Computed values

Hf-Ti-In compound HfTi4In in Cmmm, No. 65; r²SCAN; bulk resistivity times mean free path along the axis where the product is largest: 40.0 ×10⁻¹⁶ Ω m²
Zr-Pd-Au compound ZrPd3Au2 in Cmmm, No. 65; r²SCAN; bulk resistivity times mean free path along the axis where the product is largest: 36.2 ×10⁻¹⁶ Ω m²
calcium nickel rhodium germanide Ca2Ni3RhGe4 in P-4m2, No. 115; r²SCAN; bulk resistivity times mean free path along the axis where the product is largest: 38.3 ×10⁻¹⁶ Ω m²
W-Pd-Au compound WPd2Au in P4/mmm, No. 123; r²SCAN; bulk resistivity times mean free path along the axis where the product is largest: 13.1 ×10⁻¹⁶ Ω m²
Ni-Pt compound Ni2Pt in Pm, No. 6; r²SCAN; bulk resistivity times mean free path along the axis where the product is largest: 9.21 ×10⁻¹⁶ Ω m²; transport spin polarization: 33 %
Ba-Pd-Ga compound BaPd2Ga in P63/mmc, No. 194; r²SCAN; bulk resistivity times mean free path along the axis where the product is largest: 74.0 ×10⁻¹⁶ Ω m²
Hf2Nb2Rh in I4/mmm; r²SCAN; bulk resistivity times mean free path along the axis where the product is largest: 22.7 ×10⁻¹⁶ Ω m²
tantalum vanadium selenide TaV3Se8 in R-3m, No. 166; r2SCAN+rVV10; bulk resistivity times mean free path along the axis where the product is largest: 246 ×10⁻¹⁶ Ω m²; transport spin polarization: 24 %
V-Pd-Al compound V2Pd8Al in C2/m, No. 12; r²SCAN; bulk resistivity times mean free path along the axis where the product is largest: 24.7 ×10⁻¹⁶ Ω m²
scandium zinc selenide Sc2ZnSe in Cmcm, No. 63; r²SCAN; bulk resistivity times mean free path along the axis where the product is largest: 23.6 ×10⁻¹⁶ Ω m²
Sc2Hf3Zn2 in R3m; r²SCAN; bulk resistivity times mean free path along the axis where the product is largest: 33.1 ×10⁻¹⁶ Ω m²
DyMgIn in P-62m; r²SCAN; bulk resistivity times mean free path along the axis where the product is largest: 119 ×10⁻¹⁶ Ω m²